Calculated properties

r2SCAN ΔSCF predicts that the Mg_Ga-Hᵢ associate in gallium(III) arsenide (GaAs) (charge 0, atom: Mg with 1 H at 1.93 Å and 3 As at 2.48 to 2.51 Å, part of the defect) (remark: such values missed their lab check, which had only other elements; one k-point can split like atoms by about 0.3 eV; the frozen core may make Mg's shifts 10 to 20% too large) has a Mg 2p XPS chemical shift vs. Mg on the Ga site (q = -1) of 0.79 eV, a Mg 2p initial-state CLS vs. Mg_Ga (q = -1) of 0.74 eV and a final-state screening term in ΔE_B(Mg 2p) relative to Mg_Ga(q = -1) of 0.05 eV. PBEsol ΔSCF on r2SCAN geometries predicts that the Hf_Si-Mg_Si associate in beta-trisilicon tetranitride [No. 176] (charge -2, atom: Mg with 4 N at 1.92 to 1.98 Å, part of the defect) (remark: such values missed their lab check, which had only other elements; the frozen core may make Mg's shifts 10 to 20% too large) has a Mg 2p XPS chemical shift vs. Mg on the Si site (q = -2) of 0.14 eV.